Simulation summary

Q: What does LDA give for the barium strontium fluoride BaSrF2 (R-3m)?
A: The single-crystal elastic constant C44 is 17.31 GPa, the Poisson's ratio (Voigt–Reuss–Hill average) is 0.342, the longitudinal sound velocity v_l (polycrystalline) is 4.203 km s⁻¹, the v_t (polycrystal) is 2.059 km s⁻¹ and the Θ_D (elastic) is 232.8 K.

Task: estimate the rVV10 result for TlCl (Cmcm).
Answer: highest Γ-point phonon frequency of the simulation cell 119.9 cm-1

Q: What does PBEsol give for the gallium tantalum niobium oxide Ga2TaNbO8 (P2)?
A: The volume is 11 Å^3/atom.

Task: estimate the rVV10 result for VSnS3Se (P3m1) (remark: without LO-TO splitting).
Answer: highest Γ-point phonon frequency 350 cm-1

Q: What does HSE06 give for WRh (Pmma) (+1.2% biaxial strain in the (010) plane)?
A: The mean density of states in a window of roughly ±0.2 eV centred on E_F is 0.598 states/eV per atom, the ⟨v_F⟩ is 5.989 10⁵ m/s, the strain energy is 9.093 meV atom⁻¹ and the mean in-plane stress σ_∥ (positive = tensile) is 7.818 GPa.

Q: What does PBEsol give for InGa4PAs4 (R3m) (1 GPa)?
A: The volume is 23 Å^3/atom.

Task: estimate the r2SCAN result for the cadmium zinc telluride Cd2Zn3Te5 (I-4m2).
Answer: volume 31 Å^3/atom

Q: What does LDA give for the Rh-Pt-Ni-Al compound Rh2PtNiAl4 (R-3m) (strained +4.5% in shear between [1-100] and [0001])?
A: The mean density of states in a window of roughly ±0.2 eV centred on E_F is 0.496 states/eV per atom.

Task: estimate the HSE06 result for the strontium nickel oxide SrNiO3 (P6_3mc).
Answer: formation energy from the elements -1.7 eV atom⁻¹

Task: estimate the PBEsol result for the Sc-Co-Zr compound ScCo2Zr (Fm-3m) (remark: without LO-TO splitting).
Answer: highest Γ-point phonon frequency 257 cm-1

Task: estimate the r2SCAN result for KScC2O6 (R-3).
Answer: frequency of the lowest Γ-point optical mode (negative values denote imaginary frequencies) 108.5 cm-1, mean electronic dielectric constant ε_∞ 2.764, zero-frequency electronic refractive index (directional average) 1.663 and extraordinary minus ordinary refractive index -0.257

Task: estimate the sX-LDA result for the Ca-La-Ga compound CaLa2Ga3 (P4/mmm) (+2.4% uniaxial deformation along [001]).
Answer: mean density of states in a window of roughly ±0.2 eV centred on E_F 0.703 states/eV per atom